DFT results

- CdTe in F-43m, no. 216, [110] compression with full transverse and shear relaxation: HSE06 on r2SCAN geometries (remark: not checked against measurements; in r2SCAN an instability sets in before the peak) ideal compressive strength (estimated at r2SCAN's peak strain) 14.3 GPa